DFT results

| Compound | System | Theory | Remark | Result |
|---|---|---|---|---|
| HCO(a) → CH(a) + O(a) on the Pt(111) facet | - | r2SCAN+rVV10//rev-vdW-DF2 | the same calculation in rev-vdW-DF2 missed its lab check | reaction barrier measured from the adsorbed reactant 1.89 eV |
| Si vacancy near the interface of SiO2 on 4H-SiC(11-20) | site coordinated to 4 C in the 4H-SiC layer, at a distance of 5.3 Å from interface 2 | TASK | one site in one model; the defect moves or rebonds away from this site; the same calculation in HSE06 missed its lab check | effective electron correlation energy, U_eff, of the defect in charge state +1 0.55 eV; effective electron correlation energy, U_eff, of the defect in charge state 0 -0.61 eV; effective electron correlation energy, U_eff, of the defect in charge state -1 0.93 eV |
| amorphous InGaZnO$_4$ with a low mass density of 4.75 g cm⁻³ | In atom (with a share of the trapped electrons; neighbours O at 2.17, 2.30 and 2.51 Å; nearest metal Zn at 3.14 Å; 3.22 Å from the defect) at an O vacancy holding one H (charge -1; as H on metal; the missing O was bonded to 2 In, 1 Ga and 1 Zn; nearest metals Zn at 2.1 Å, Ga at 2.2 Å, In at 2.6 Å, Ga at 3.2 Å and In at 3.2 Å) | LAK ΔSCF on r2SCAN geometries | not checked against measurements; a learned potential made the glass; it may ionize in a larger cell; metals trap two of the electrons, and in HSE06 such forms are almost never as stable as charge +1; includes a lasting rearrangement of the glass; without the cell's charged background, about 0.2 eV higher per unit of positive charge | In 3d BE shift vs. mean In BE of the defect-free film -0.98 eV |
| Ni substituting for one Ti atom at a depth of 4.0 Å in Al-terminated Al$_3$Ti(110) | - | RPBE on rescaled rev-vdW-DF2 geometries | the same calculation in rev-vdW-DF2 missed its lab check on pure metals | energy change on replacing one Ti with Ni (solid Ti and ferromagnetic solid Ni reservoirs) 0.78 eV |